Within r²SCAN, LiBaAlSb2 (I-4m2, #119) is found to have a hole effective mass m_h* harmonically averaged over directions of 0.369 m_e.

NaRbBi2Se4 (C2, #5) was studied in GGA-PBEsol (remark: doubtful: two programs disagree under PBEsol), where its hole effective mass m_h* harmonically averaged over directions equals 2.157 m_e.

TlGa2AlAs4 (I-42m, #121) was studied in r²SCAN, where its ρ equals 5.682 g/cm^3, its mean nearest-neighbor separation equals 2.485 Å, its a-axis lattice constant equals 5.803 Å, its length of lattice vector c equals 11.64 Å and its ⟨d_NN⟩ (Tl site, 4-fold coordination) equals 2.671 Å.

Within GGA-PBEsol, RbSrCaO6I (R3, #146) (remark: without LO-TO splitting) is found to have a highest optical phonon frequency at Γ of 703 cm⁻¹.

ScAuGe (P63mc, #186) (under uniaxial strain of +1% in the [11-20] direction) was studied in GGA-PBEsol (remark: doubtful), where its dimensionless electron–phonon coupling λ_el-ph equals 0.239 and its electronic mean free path at T = 300 K equals 43.87 nm.

Within r²SCAN, V2RhSi2 (P4/mbm, #127) is found to have a cell volume per atom of 13 Å3/atom.

Mg2CaI6 (C2/m, #12) was studied in optPBE-vdW, where its cell volume per atom equals 38 Å3/atom.

Within vdW-DF-cx, Ba2Cu2STeSe (Cm, #8) is found to have an E_form of -1.2 eV per atom.

Within HSE06, GeSi7 (P3m1, #156) (-1% (10-10) biaxial strain) is found to have a computed band-gap energy of 0.8 eV.

osmium diselenide (Pa-3, #205) was studied in r²SCAN, where its D(E) averaged from about 0.4 eV below to about 0.4 eV above E_F equals 0.406 states/eV per atom, its Voigt–Reuss–Hill shear modulus equals 118.2 GPa, its E_Hill equals 289.1 GPa, its c11 equals 383.0 GPa, its c12 equals 68.95 GPa and its c44 equals 97.69 GPa.

MgCdZn3S5 (R3m, #160) was studied in GGA-PBEsol (remark: doubtful), where its orientation-averaged phonon thermal conductivity at 300 K equals 8.891 W m-1 K-1 and its lattice contribution to the c-axis thermal conductivity at 300 K equals 4.378 W m-1 K-1.

Cd2SnSiP4 (I-4) was studied in PET-OMat-S (machine-learned potential), where its Voigt–Reuss–Hill shear modulus equals 32.86 GPa, its E_Hill equals 83.97 GPa, its c11 equals 93.60 GPa, its c12 equals 45.62 GPa, its c13 equals 50.06 GPa and its c33 equals 87.75 GPa.

Within LDA (VWN), gray arsenic (under uniaxial strain of -1% in the [11-20] direction) is found to have a D(E) averaged from about 0.2 eV below to about 0.2 eV above E_F of 0.104 states/eV per atom.

Within MEAM (force field), PtNi3 (R-3m) (+4.5% shear strain between [1-100] and [0001]) is found to have an elastic strain energy of 6.362 meV/atom and a shearing stress of 3.804 GPa.

MgPb2As2 (C2/m) was studied in HSE12s, where its cell volume per atom equals 27 Å3/atom.

ZrTiAg2Cu2In2 (P-4m2) was studied in GGA-PBEsol, where its min. optical phonon freq. at Γ (imag. as negative) equals 39.46 cm⁻¹, its ρ_ab (phonon-limited, 300 K) equals 24.97 micro-ohm cm, its ρ_c (phonon-limited, 300 K) equals 23.98 micro-ohm cm, its dimensionless electron–phonon coupling λ_el-ph equals 0.341 and its electronic mean free path at T = 300 K equals 5.769 nm.